Computed values

Crystal, Space group, Case, Functional, Calculated band-gap energy [eV]
triclinic NaHgBiBr₃Cl₃, "P1, #1", -, DFT-HSE06, 3.94
HfTa2S4Se2, P-3m1, -, DFT-r2SCAN, 0.00
cubic NaScRuH₆, "F4̄3m, #216", keeping the NaYRuH₆ lattice, evGW0@r2SCAN, 3.73
TiTa2Ru, F-43m, at 9 GPa, N12, 0.00